Simulation summary

(H<sub>3</sub>O)NO<sub>3</sub>·2H<sub>2</sub>O (P2<sub>1</sub>2<sub>1</sub>2<sub>1</sub>) was studied in r²SCAN+rVV10, where its 2p orbital population per N atom (occupied states) equals 1.8, its occupied N 2p band center relative to the valence band maximum equals -7.46 eV, its 1s orbital population per H atom (occupied states) equals 0.4, its occupied H 1s band center relative to the valence band maximum equals -7.22 eV, its 2p orbital population per O atom (occupied states) equals 4.7 and its occupied O 2p band center relative to the valence band maximum equals -3.59 eV.
Within r²SCAN+U, Zn3Mn9O16 (P-4m2) is found to have a 3d orbital population per Zn atom (occupied states) of 9.9, an occupied Zn 3d band center relative to the valence band maximum of -5.40 eV, a 3d orbital population per Mn atom (occupied states) of 4.9, an occupied Mn 3d band center relative to the valence band maximum of -3.65 eV, a 2p orbital population per O atom (occupied states) of 5.2 and an occupied O 2p band center relative to the valence band maximum of -3.87 eV.
BaPd<sub>2</sub>Al (R-3m) was studied in r²SCAN, where its 5p orbital population per Ba atom (occupied states) equals 6.0, its mean energy of the filled barium 5p states measured from the Fermi level equals -13.80 eV, its 4d orbital population per Pd atom (occupied states) equals 9.5, its mean energy of the filled palladium 4d states measured from the Fermi level equals -3.13 eV, its 3p orbital population per Al atom (occupied states) equals 2.2 and its mean energy of the filled aluminum 3p states measured from the Fermi level equals -2.75 eV.
Within r²SCAN, Pd5AgGe2 (Immm) is found to have a 4d orbital population per Pd atom (occupied states) of 9.3, a mean energy of the filled palladium 4d states measured from the Fermi level of -3.09 eV, a 4d orbital population per Ag atom (occupied states) of 9.9, a mean energy of the filled silver 4d states measured from the Fermi level of -4.34 eV, a 4s orbital population per Ge atom (occupied states) of 1.5 and a mean energy of the filled germanium 4s states measured from the Fermi level of -9.07 eV.
Within r²SCAN, Sc8PdGa2 (C2/m) is found to have a 3d orbital population per Sc atom (occupied states) of 1.8, a mean energy of the filled scandium 3d states measured from the Fermi level of -1.23 eV, a 4d orbital population per Pd atom (occupied states) of 9.2, a mean energy of the filled palladium 4d states measured from the Fermi level of -4.02 eV, a 4s orbital population per Ga atom (occupied states) of 1.3 and a mean energy of the filled gallium 4s states measured from the Fermi level of -6.54 eV.
Within r²SCAN, Ho<sub>2</sub>Zn<sub>17</sub> (R-3m) is found to have a 5d orbital population per Ho atom (occupied states) of 3.2, a mean energy of the filled holmium 5d states measured from the Fermi level of -2.20 eV, a 3d orbital population per Zn atom (occupied states) of 10 and a mean energy of the filled zinc 3d states measured from the Fermi level of -7.81 eV.
Sc<sub>6</sub>PTe<sub>3</sub>Se<sub>2</sub> (C2/m) was studied in r²SCAN, where its 5p orbital population per Te atom (occupied states) equals 4.7, its mean energy of the filled tellurium 5p states measured from the Fermi level equals -3.97 eV, its 4p orbital population per Se atom (occupied states) equals 4.8 and its mean energy of the filled selenium 4p states measured from the Fermi level equals -5.00 eV.
WO<sub>3</sub> (P-42<sub>1</sub>m) was studied in r²SCAN, where its 5d orbital population per W atom (occupied states) equals 3.0, its occupied W 5d band center relative to the valence band maximum equals -4.33 eV, its 2p orbital population per O atom (occupied states) equals 4.8 and its occupied O 2p band center relative to the valence band maximum equals -2.67 eV.
Within r²SCAN+rVV10, Ca<sub>3</sub>BN<sub>2</sub>I<sub>3</sub> (R32) is found to have a 2p orbital population per B atom (occupied states) of 1.5, an occupied B 2p band center relative to the valence band maximum of -2.63 eV, a 2p orbital population per N atom (occupied states) of 4.5, an occupied N 2p band center relative to the valence band maximum of -1.75 eV, a 5p orbital population per I atom (occupied states) of 5.7 and an occupied I 5p band center relative to the valence band maximum of -1.61 eV.
Within r²SCAN+rVV10, Ca<sub>3</sub>Se<sub>2</sub>S (P-3m1) is found to have a 4p orbital population per Se atom (occupied states) of 5.4, an occupied Se 4p band center relative to the valence band maximum of -1.48 eV, a 3p orbital population per S atom (occupied states) of 5.4 and an occupied S 3p band center relative to the valence band maximum of -1.85 eV.
Within r²SCAN, BaPtSi (P2<sub>1</sub>/c) is found to have a 5p orbital population per Ba atom (occupied states) of 6.0, a mean energy of the filled barium 5p states measured from the Fermi level of -13.83 eV, a 5d orbital population per Pt atom (occupied states) of 9.1, a mean energy of the filled platinum 5d states measured from the Fermi level of -3.80 eV, a 3p orbital population per Si atom (occupied states) of 3.3 and a mean energy of the filled silicon 3p states measured from the Fermi level of -2.79 eV.
Within r²SCAN+rVV10, Tl<sub>3</sub>Ac<sub>2</sub>ScSe<sub>6</sub> (C2/m) is found to have a 6s orbital population per Tl atom (occupied states) of 1.9, an occupied Tl 6s band center relative to the valence band maximum of -4.72 eV, a 6p orbital population per Tl atom (occupied states) of 0.9, a 3d orbital population per Sc atom (occupied states) of 1.6, a 6d orbital population per Ac atom (occupied states) of 1.8 and a 5f orbital population per Ac atom (occupied states) of 0.4.
Within r²SCAN, Mn4GeC2As (P-6m2) is found to have a 3d orbital population per Mn atom (occupied states) of 5.6, a mean energy of the filled manganese 3d states measured from the Fermi level of -3.21 eV, a 4s orbital population per Ge atom (occupied states) of 1.5, a mean energy of the filled germanium 4s states measured from the Fermi level of -9.38 eV, a 4p orbital population per Ge atom (occupied states) of 2.9 and a mean energy of the filled germanium 4p states measured from the Fermi level of -4.12 eV.
LaAg3(CN)6·3H2O (P63/mcm) was studied in r²SCAN+rVV10, where its 4d orbital population per Ag atom (occupied states) equals 9.7, its occupied Ag 4d band center relative to the valence band maximum equals -3.19 eV, its 5d orbital population per La atom (occupied states) equals 1.2, its occupied La 5d band center relative to the valence band maximum equals -4.79 eV, its 4f orbital population per La atom (occupied states) equals 0.2 and its occupied La 4f band center relative to the valence band maximum equals -3.95 eV.
Within r²SCAN, Tl2IrF6 (P-3m1) is found to have a 2p orbital population per F atom (occupied states) of 5.5 and an occupied F 2p band center relative to the valence band maximum of -4.50 eV.
Within r²SCAN, Y<sub>5</sub>AuZn<sub>2</sub> (I4/mcm) is found to have a 4d orbital population per Y atom (occupied states) of 2.2, a mean energy of the filled yttrium 4d states measured from the Fermi level of -1.37 eV, a 5d orbital population per Au atom (occupied states) of 9.5, a mean energy of the filled gold 5d states measured from the Fermi level of -4.94 eV, a 3d orbital population per Zn atom (occupied states) of 9.9 and a mean energy of the filled zinc 3d states measured from the Fermi level of -7.21 eV.
Y<sub>2</sub>Co<sub>3</sub>Al<sub>14</sub> (P6<sub>3</sub>/mmc) was studied in r²SCAN, where its 4d orbital population per Y atom (occupied states) equals 2.3, its mean energy of the filled yttrium 4d states measured from the Fermi level equals -2.79 eV, its 3d orbital population per Co atom (occupied states) equals 8.1, its mean energy of the filled cobalt 3d states measured from the Fermi level equals -2.18 eV, its 3p orbital population per Al atom (occupied states) equals 2.2 and its mean energy of the filled aluminum 3p states measured from the Fermi level equals -4.39 eV.
Tl<sub>2</sub>YGaI<sub>6</sub> (R3) was studied in r²SCAN+rVV10, where its 4p orbital population per Ga atom (occupied states) equals 1.1, its 5p orbital population per I atom (occupied states) equals 5.3 and its occupied I 5p band center relative to the valence band maximum equals -1.92 eV.
Within r²SCAN, EuYAl<sub>6</sub>(BO<sub>3</sub>)<sub>8</sub> (C2) is found to have a 3p orbital population per Al atom (occupied states) of 0.7, an occupied Al 3p band center relative to the valence band maximum of -4.55 eV, a 2p orbital population per B atom (occupied states) of 1.0, an occupied B 2p band center relative to the valence band maximum of -4.77 eV, a 2p orbital population per O atom (occupied states) of 5.0 and an occupied O 2p band center relative to the valence band maximum of -3.03 eV.
Within r²SCAN, EuZr4(PO4)6 (R-3) is found to have a 5d orbital population per Eu atom (occupied states) of 0.6, an occupied Eu 5d band center relative to the valence band maximum of -7.02 eV, a 4f orbital population per Eu atom (occupied states) of 7.0, an occupied Eu 4f band center relative to the valence band maximum of -0.06 eV, a 4d orbital population per Zr atom (occupied states) of 1.6 and an occupied Zr 4d band center relative to the valence band maximum of -7.61 eV.
Pt<sub>12</sub>AgGa<sub>3</sub> (P4/mmm) was studied in r²SCAN, where its 4p orbital population per Ga atom (occupied states) equals 2.1 and its mean energy of the filled gallium 4p states measured from the Fermi level equals -5.03 eV.
Ba<sub>2</sub>CrCl<sub>6</sub> (P2<sub>1</sub>/c) was studied in r²SCAN+U+rVV10, where its 5p orbital population per Ba atom (occupied states) equals 6.0, its occupied Ba 5p band center relative to the valence band maximum equals -12.69 eV, its 3d orbital population per Cr atom (occupied states) equals 4.6, its occupied Cr 3d band center relative to the valence band maximum equals -1.99 eV, its 3p orbital population per Cl atom (occupied states) equals 5.7 and its occupied Cl 3p band center relative to the valence band maximum equals -3.57 eV.
Within r²SCAN, SrAl<sub>2</sub>Sn<sub>2</sub> (P-3m1) is found to have a 3p orbital population per Al atom (occupied states) of 1.9, a mean energy of the filled aluminum 3p states measured from the Fermi level of -3.96 eV, a 5s orbital population per Sn atom (occupied states) of 1.4, a mean energy of the filled tin 5s states measured from the Fermi level of -7.67 eV, a 5p orbital population per Sn atom (occupied states) of 3.4 and a mean energy of the filled tin 5p states measured from the Fermi level of -2.59 eV.
Within r²SCAN+rVV10, K5CoPoO2 (P4/mmm) is found to have a 2p orbital population per O atom (occupied states) of 5.2 and an occupied O 2p band center relative to the valence band maximum of -3.49 eV.
Sr<sub>6</sub>N<sub>3</sub>H<sub>2</sub>Cl (P-3m1) was studied in r²SCAN, where its 2p orbital population per N atom (occupied states) equals 4.9, its occupied N 2p band center relative to the valence band maximum equals -0.31 eV, its 1s orbital population per H atom (occupied states) equals 1.6, its occupied H 1s band center relative to the valence band maximum equals -3.03 eV, its 3p orbital population per Cl atom (occupied states) equals 5.7 and its occupied Cl 3p band center relative to the valence band maximum equals -4.85 eV.
Within r²SCAN+rVV10, RbYHgBr<sub>6</sub> (P-31c) is found to have a 4p orbital population per Rb atom (occupied states) of 6.0, an occupied Rb 4p band center relative to the valence band maximum of -9.06 eV, a 4d orbital population per Y atom (occupied states) of 1.6, a 5d orbital population per Hg atom (occupied states) of 10, an occupied Hg 5d band center relative to the valence band maximum of -5.29 eV and a 4p orbital population per Br atom (occupied states) of 5.5.
Within r²SCAN, Ta<sub>2</sub>NiPd<sub>6</sub> (P4<sub>2</sub>/mnm) is found to have a 5d orbital population per Ta atom (occupied states) of 3.7, a mean energy of the filled tantalum 5d states measured from the Fermi level of -3.15 eV, a 3d orbital population per Ni atom (occupied states) of 8.9, a mean energy of the filled nickel 3d states measured from the Fermi level of -1.71 eV, a 4d orbital population per Pd atom (occupied states) of 9.2 and a mean energy of the filled palladium 4d states measured from the Fermi level of -3.49 eV.
Within r²SCAN, Sc<sub>2</sub>PdSe (Cmcm) is found to have a 3d orbital population per Sc atom (occupied states) of 1.8, a mean energy of the filled scandium 3d states measured from the Fermi level of -2.52 eV, a 4d orbital population per Pd atom (occupied states) of 9.3, a mean energy of the filled palladium 4d states measured from the Fermi level of -3.53 eV, a 4p orbital population per Se atom (occupied states) of 4.8 and a mean energy of the filled selenium 4p states measured from the Fermi level of -4.87 eV.
KTl<sub>2</sub>BSe<sub>3</sub> (P2<sub>1</sub>/m) was studied in r²SCAN+rVV10, where its 4p orbital population per Se atom (occupied states) equals 4.5 and its occupied Se 4p band center relative to the valence band maximum equals -2.38 eV.
C<sub>14</sub>H<sub>28</sub>N<sub>2</sub>O<sub>6</sub> (P-1) was studied in r²SCAN+rVV10, where its 2p orbital population per C atom (occupied states) equals 2.8, its occupied C 2p band center relative to the valence band maximum equals -4.95 eV, its 1s orbital population per H atom (occupied states) equals 0.7, its occupied H 1s band center relative to the valence band maximum equals -5.21 eV, its 2p orbital population per O atom (occupied states) equals 4.7 and its occupied O 2p band center relative to the valence band maximum equals -2.82 eV.
MgFeB<sub>14</sub> (Imma) was studied in r²SCAN, where its 3d orbital population per Fe atom (occupied states) equals 6.6, its occupied Fe 3d band center relative to the valence band maximum equals -2.80 eV, its 2p orbital population per B atom (occupied states) equals 2.5 and its occupied B 2p band center relative to the valence band maximum equals -5.81 eV.
Within r²SCAN+rVV10, C<sub>2</sub>H<sub>4</sub>LiN<sub>5</sub>O<sub>6</sub> (C2/c) is found to have a 1s orbital population per H atom (occupied states) of 0.4 and an occupied H 1s band center relative to the valence band maximum of -5.87 eV.